- hexagonal hafnium(10-10) on top of cubic antiperovskite Sr3BiN(110): r²SCAN+rVV10 (remark: this method failed a lab check: work of separation) work of separation (WoS) 1.15 J/m2
- I41/amd YSi2(101) on I4/mmm Tb2O2Te(102): r²SCAN+rVV10 with HSE06 band edges (remark: this method failed a lab check: a barrier's change between two metals on one substrate; 4f levels left out) Schottky barrier to the conduction band 0.23 eV, Schottky barrier to the valence band 1.54 eV
- rhenium(0001)/1L-WSi2N4 contact: r²SCAN+rVV10 Wad (unrelaxed) 0.500 J/m2, interlayer distance 3.181 Å, WF of the contact 5.040 eV, vacuum level change (sheet-covered minus bare surface) -1.284 eV
- β-(Al0.125Ga0.875)2O3–β-AlIn0.25Ga0.75O3 heterointerface on β-(Al0.125Ga0.875)2O3(010): a dielectric-dependent hybrid with spin–orbit coupling (remark: this method failed a lab check: barrier for holes) valence band step from β-AlIn0.25Ga0.75O3 to β-(Al0.125Ga0.875)2O3 0.128 eV
- cubic antiperovskite Ca3PN(110) on orthorhombic lanthanum lutetium oxide (100): r²SCAN+rVV10 with HSE06 band edges valence band step from LaLuO3 to Ca3PN 3.52 eV, conduction band step from LaLuO3 to Ca3PN -1.42 eV
- R-3m Bi2Se3(0001) on P-3m1 HfSe2(0001): r²SCAN+rVV10 with HSE06 band edges valence band step from HfSe2 to Bi2Se3 -0.06 eV
- nickel monosilicide/c-BN(001): r²SCAN interface energy 3.69 J/m2
- rhombohedral RbNdS2(10-14) on cubic lead titanate (100): r²SCAN+rVV10 with HSE06 band edges (remark: 4f levels left out) valence band step from PbTiO3 to RbNdS2 0.78 eV, conduction band step from PbTiO3 to RbNdS2 1.15 eV
- C2/c ZrMo2O8(001) on Cmc21 Sr2Nb2O7(010): r²SCAN+rVV10 work of separation (WoS) 0.96 J/m2, shortest nearest-neighbour distance across the interface 2.06 Å, interfacial dipole shift 0.83 eV
- CaF2 on Si(111) with C incorporated on Si sites at the interface, 1.95×10¹⁴ per cm²: HSE (remark: an idealized interface; this method failed its lab check) energy change on moving the impurity from bulk silicon to the interface -0.02 eV, dopant-induced potential step at the CaF2/Si interface (positive when CaF2 bands rise relative to Si) 0.02 eV
- europium disilicide/silicon(001), with Sn segregation: r²SCAN with HSE06 band edges (remark: this method failed its lab check) Schottky barrier to the conduction band 0.51 eV, Schottky barrier to the valence band 0.61 eV
- interfacial O interstitial, NiGe(101) on Ge(111), 1.79×10¹⁴ per cm²: r²SCAN (remark: another sort of site lies lower; the Fermi level reaches a band edge; an idealized interface; this method failed its lab check) barrier height for electrons (ΦB,n) 0.32 eV, barrier height for hole injection from the contact 0.04 eV
- Al0.3125Ga0.6875As0.125Sb0.875–InGaAs (68.75% In) heterointerface on Al0.0625Ga0.9375Sb(001): HSE06 with spin–orbit coupling conduction band step from Al0.3125Ga0.6875As0.125Sb0.875 to In0.6875Ga0.3125As -1.002 eV, valence band step from In0.6875Ga0.3125As to Al0.3125Ga0.6875As0.125Sb0.875 0.295 eV, theoretical energy gap of Al0.3125Ga0.6875As0.125Sb0.875 0.863 eV, theoretical energy gap of In0.6875Ga0.3125As 0.155 eV
- Pd3Rh electrode on a-HfO2: r²SCAN (remark: a learned potential made the glass) work function of the metal surface exposed by separating the interface 4.864 eV, W_sep (unrelaxed) 1.350 J/m2
- P4/nmm CuMnAs(001) on P63mc BeO(10-10): r²SCAN+rVV10 with HSE06 band edges (remark: this method failed a lab check: a barrier's change between two metals on one substrate) Schottky barrier to the conduction band 4.62 eV, Schottky barrier to the valence band 4.98 eV
- magnesium/aluminum antimonide (110): r²SCAN interface energy 0.18 J/m2
- AlGaAs (62.5% Al)–germanium heterointerface on Ge(110): HSE06 with spin–orbit coupling valence band step from Ge to Al0.625Ga0.375As -0.994 eV, theoretical energy gap of Al0.625Ga0.375As 1.950 eV, theoretical energy gap of Ge 0.716 eV
- hexagonal copper(I) iodide (11-20) on B1 lutetium nitride (100): r²SCAN+rVV10 with HSE06 band edges valence band step from LuN to CuI -0.33 eV, conduction band step from LuN to CuI 1.20 eV
- a-Sm0.7Mg0.3O1.35 on a gallium nitride substrate: r²SCAN with hybrid band edges (remark: a learned potential made the glass; 4f levels left out) valence band offset (barrier for holes) 1.089 eV
- orthorhombic copper monotelluride (001) on top of orthorhombic germanium selenide (100): r²SCAN+rVV10 (remark: this method failed a lab check: work of separation) work of separation (WoS) 0.35 J/m2
- antimony/Cd2SeTe(001): r²SCAN interface energy 0.66 J/m2
- Mo(110) contact on 4H-SiC(0001) with Si replaced by As at the interface, 0.61×10¹⁴ per cm²: r²SCAN (remark: an idealized interface; this method failed its lab check on Si and Ge) ΔφBn, doped minus clean interface -0.04 eV
- ZrSeS/Mo0.5W0.5Se2 heterobilayer: r²SCAN+rVV10 with HSE06 band edges conduction band step from Mo0.5W0.5Se2 to ZrSeS -1.137 eV
- InAlAs (68.75% In)–Al0.5625Ga0.4375As0.4375Sb0.5625 heterointerface on InP(001): HSE06 with spin–orbit coupling conduction band step from In0.6875Al0.3125As to Al0.5625Ga0.4375As0.4375Sb0.5625 0.787 eV, valence band step from Al0.5625Ga0.4375As0.4375Sb0.5625 to In0.6875Al0.3125As -0.341 eV, theoretical energy gap of In0.6875Al0.3125As 1.003 eV, theoretical energy gap of Al0.5625Ga0.4375As0.4375Sb0.5625 1.449 eV